Calculated properties

Crystal  Symmetry  Case  Method  Result
CoAgCu  P21/m  (010) surface, 5.4 Å film  PBE  mean nearest-neighbour (NN) spacing 2.445 Å; slab thickness d between the centres of the outermost atoms 4.340 Å; minimum distance between any two atoms 2.239 Å
alpha-cristobalite germanium dioxide(001) surface  -  film 9.1 angstroms in thickness  revPBE+D3  electron affinity χ 6.0 eV